Computed values

Task: estimate the HSE06 hybrid DFT result for an O2 molecule at an interstitial site in amorphous InGaZnO with an In:Ga:Zn ratio of 1:1:2 (cavity-adjacent position occupied in the 0 charge state by spin-triplet O2, both O atoms uncoordinated by metal) (remark: a learned potential made the glass; not checked against measurements, and a related check on crystals missed; one site in one model; includes a lasting rearrangement of the glass).
Answer: trap depth Ec − Et (0/2-) 0.84 eV and trap depth Ec − Et (-/2-) 1.04 eV

Task: estimate the RPBE//rev-vdW-DF2 result for the elementary step CH3NC(CH3)(O)NCH3* + * → CH3NC(CH3)(O)NCH2* + H* on Co(0001).
Answer: forward activation barrier from the adsorbed reactant 0.70 eV

Task: estimate the rev-vdW-DF2//r2SCAN+rVV10 result for the etch step (*Ge)2(*SiCl)SiCl + HCl(g) → (*Ge)2SiCl2 + *SiHCl (HCl breaking the Si-Si dimer bond; Ge in place of two of the site's Si neighbours) on Si(100)-(2×1):Cl with one Cl on each dimer atom (surface area of 1.18 nm² per cell) (remark: not checked against measurements).
Answer: adsorption energy of the reactant in the initial state, negative when bound -0.14 eV and product energy with respect to the separated reactants -0.07 eV

Task: estimate the PBE0-D3(BJ) result for gaseous Y(tBu)3.
Answer: dipole moment μ 1.73 D, E_HOMO -5.35 eV, calculated ΔE_HOMO-LUMO 4.30 eV, zero point energy 931.8 kJ/mol, standard molar entropy S°_m(298 K) 602 J/(mol K) and strongest infrared absorption peak, harmonic wavenumber 2948 cm⁻¹

Task: estimate the GGA-PBEsol result for the band of the Si-O stretch of O bonded to Hf and Si (mixed with the skeletal bend at Si bonded to three C and O; bend of OH bonded to two Hf; one mode per cell) at the reacting site after the step O-H* + SiMe3Cl → O-SiMe3* + HCl on hydroxylated m-HfO2(-111) with 2.3 terminal and 2.3 bridging OH groups per nm² (in-plane cell area of 1.3 nm²) (remark: not checked against measurements; the product may have lower forms).
Answer: IIR per cell (E ⊥ surface) 230 km/mol

Task: estimate the transition-state theory on rev-vdW-DF2//r2SCAN+rVV10 result for the reaction [C5H9O2]* + HfCl4 → Cl* + [C5H9O2]HfCl3* at a full inhibitor layer of pivalic acid (bound by tBuCOOH → C5H9O2* + ½ H2; 3.8 per nm²), less one molecule per cell, on bare Ru(0001) (1.57 nm² cell, gas at 10 Pa) (remark: not checked against measurements; an upper limit; other bonds change too; with estimated vibrations).
Answer: log₁₀ of the net reaction rate per surface site (s⁻¹) at 150 °C, side reactions ignored 4.2, log₁₀ of the net reaction rate per surface site (s⁻¹) at 250 °C, side reactions ignored 4.1 and log₁₀ of the net reaction rate per surface site (s⁻¹) at 350 °C, side reactions ignored 4.0

Q: What does PBEsol on r2SCAN+rVV10 geometries give for a free-standing rutile (P42/mnm) TiO2(110) slab with 4 cation layers (2×1 cell, with 1 × (O replaced by 2 F) on each face per 38 Å² cell) (remark: not checked against measurements)?
A: The surface formation energy (mean of both faces, relative to the crystal and free HF and H2O at 0 K) is -0.04 J m⁻², the reaction energy relative to the bare film per O replaced by 2 F, consuming HF and releasing H2O (negative if favorable) is -1.334 eV and the absolute vacuum-level difference between the two surfaces is 0.00 eV.

Task: estimate the HSE06 hybrid DFT result for the boron-vacancy pair (B_Si–V_N) in beta-trisilicon tetranitride (defect charge -1, S = 1/2, N position (3 × Si, d_avg = 1.73 Å), ~Cs point symmetry) (remark: this charge is never the stable one).
Answer: summed spin population Σρ(B) 0.01 electrons, summed spin population Σρ(N) 0.28 electrons and summed spin population Σρ(Si) 0.70 electrons

Q: What does GGA-PBEsol give for Ni cluster with 4 atoms on Rh(111) (energetically preferred flat adsorption geometry)?
A: The minimum Ni-Ni interatomic distance in the cluster is 2.38 Å, the d_min to surface Rh is 2.38 Å, the net Bader charge of the cluster is 0.39 e, the Σm_Hirshfeld over the cluster atoms (spin only) is 2.3 Bohr magnetons and the E_adh, frozen free-cluster reference (positive = bound) is 10.07 eV.

Task: estimate the DD-PBE0 on HSE06 geometries result for the tungsten-vacancy pair (W_In–V_In) in indium gallium zinc oxide (InGaZnO4) (space group P2/m) (Ga and Zn ordered in rows, charge +2, spin 1, on the In site with 6 O at a mean 2.19 Å and the In site with 6 O at a mean 2.19 Å, about C2 symmetry, nucleus: O with 2 Ga at 1.90 Å and 1 Zn at 1.99 Å, 2.85 Å from the atom with the most spin, mean of 2 alike).
Answer: ¹⁷O isotropic hyperfine coupling constant -1.88 MHz, b(¹⁷O) in A∥ = a + 2b -2.38 MHz, ¹⁷O nuclear quadrupole coupling e²Qq/h 5.14 MHz and Voronoi spin population of the atom 0.023 electrons

Q: What does ωB97M-V//ωB97X-D3(BJ) give for gaseous NbI5 (name: niobium pentaiodide) (remark: not checked against measurements)?
A: The adiabatic IP (cation undergoes rearrangement) is 8.16 eV.

Task: estimate the DFT-LDA result for the Ca2TiO4 member of the Ruddlesden-Popper homologous series (film orientation: (001), biaxial strain: +2%, SG: P42/ncm, axes: ideal RP cell, a ≤ b, T: 0 K, single domain, constant strain) (remark: the same calculation in r2SCAN+rVV10 missed its lab check).
Answer: out-of-plane differential permittivity averaged over fields from −1 to +1 MV/cm 17.3, change in out-of-plane polarization from 0 to 1 MV/cm 1.44 μC cm⁻² and energy stored per unit volume at a through-thickness field of 1 MV/cm 0.72 J/cm³

Q: What does scalar-relativistic r2SCAN give for a pair of neutral Na and Pd atoms in vacuum (positive sign corresponds to δ+ on Pd, lowest electronic state obtained)?
A: The dipole moment μ at an interatomic distance of 0.5 Å is 2.37 D, the dipole moment μ at an interatomic distance of 0.6 Å is 0.44 D, the dipole moment μ at an interatomic distance of 0.7 Å is -1.06 D, the dipole moment μ at an interatomic distance of 0.8 Å is -1.41 D, the dipole moment μ at an interatomic distance of 0.9 Å is -1.31 D and the dipole moment μ at an interatomic distance of 1 Å is 2.70 D.

Q: What does RPBE + Boltzmann transport give for LuNi4B (space group P6/mmm) (remark: the same calculation in r2SCAN missed its lab check)?
A: The ρph along the a axis at 673 K is 66.4 μΩ·cm, the ρc(673 K), phonon-limited is 26.7 μΩ·cm and the orientationally averaged phonon-limited resistivity at 673 K is 44.3 μΩ·cm.

Task: estimate the r2SCAN+rVV10//rev-vdW-DF2 result for the reaction CH3N(CH)CH2* → CH3N(C)CH2* + H* on Ni-terminated δ-Ni2Si(100) (axes b < a < c) (remark: not checked against measurements).
Answer: ΔEr (each adsorbed species calculated separately) 0.64 eV

Task: estimate the CCSD(T)//ωB97X-D3(BJ) result for the gas-phase dissociative electron attachment e⁻ + GaH(NH3) → GaH⁻ + NH3 (remark: not checked against measurements).
Answer: thermochemical reaction threshold ΔE(0 K) 0.25 eV

Task: estimate the ωB97M-V/SMD//B3LYP-D4 result for Si–H bond cleavage in Si(OH)3-H by HF2⁻ in aqueous solution (3 additional explicit H₂O, etchant at 1 mol L⁻¹, associative reaction path) (remark: this method missed its lab check).
Answer: ΔEel(separated reactants → reactant complex) -57.6 kJ/mol, electronic energy of TS1 (Si–F bond formation and H transfer) relative to the separated reactants -21.0 kJ/mol, Eel(adduct intermediate) − Eel(separated reactants) -42.7 kJ/mol, Eel(TS2, Si–H breaking and H transfer) − Eel(separated reactants) -4.9 kJ/mol and product complex (PC) electronic energy relative to infinitely separated reactants -130.9 kJ/mol

Task: estimate the r2SCAN-D4//ωB97X-D3(BJ) result for the gas-phase ion-pair formation e⁻ + InMe(OSiMe3) → InMe⁺ + OSiMe3⁻ + e⁻ (remark: not checked against measurements).
Answer: thermochemical reaction threshold ΔE(0 K) 7.20 eV

Task: estimate the B2GP-PLYP-D3(BJ)//ωB97X-D3(BJ) result for the GeCl2 + H⁺ + 2e⁻ channel in the electron ionization of gas-phase GeHCl2 (remark: not checked against measurements).
Answer: thermochemical reaction threshold ΔE(0 K) 14.81 eV

Task: estimate the ωB97X-D3(BJ) result for the transition state of the gas-phase oxygen transfer PtCl2(CO) + N2O → PtOCl2(CO) + N2 (triplet path, step 1 of 2).
Answer: imaginary frequency ν‡ (absolute value) 813 cm⁻¹, sum of Hirshfeld atomic charges Σq over the fragment from reactant 1 0.17 e and sum of atomic spin populations over the first reactant 1.46

Task: estimate the rev-vdW-DF2//r2SCAN+rVV10 result for the etch step (*CH2)(*O)2SiF + H(g) → (*O)2SiHF + *CH2• (H• breaking the Si-C back bond, from the Si side; CH2 in place of one of the site's O neighbours) on α-cristobalite SiO2(101) with 4.9 single silanols per nm² (1.63 nm² cell) (remark: not checked against measurements).
Answer: adsorption energy of the reactant in the initial state, negative when bound -0.06 eV and product energy with respect to the separated reactants 0.36 eV

Q: What does DFT-LDA give for AlN (wurtzite), Si content 6.25% of cation sites, compensating cation vacancies 2.08% of cation sites ((0001) film, +1% epitaxial strain, one Al44Si3N48 SQS supercell, single-domain state) (remark: the same calculation in r2SCAN+rVV10 missed its lab check)?
A: The piezoelectric modulus d33,f of a laterally clamped film along the surface normal is 5.67 pm/V.

Q: What does ωB97M-V//r2SCAN+rVV10 give for HCHO on amorphous Al2O3 with 7.2 OH/nm² (coverage 0.90 per nm², reacted: CH3O2 (with OH from the surface, on Al)) (remark: not checked against measurements; one small patch, and a learned potential made the glass; the surface is metastable, as it has a lower form; other products may be lower)?
A: The energy of reactive adsorption from the gas phase, negative for exothermic adsorption is -1.11 eV.

Task: estimate the r2SCAN + transition-state theory result for interstitial H in amorphous In-Ga oxide (In:Ga = 1:5) (180-atom sample no. 4) (remark: a learned potential made the glass; the activation energy is too high, to judge by measurements).
Answer: log D (base 10, D in cm²/s) for the +1 charge state at 100 °C -18.7, log D (base 10, D in cm²/s) for the +1 charge state at 200 °C -15.1, log D (base 10, D in cm²/s) for the +1 charge state at 300 °C -12.7 and log D (base 10, D in cm²/s) for the +1 charge state at 400 °C -11.0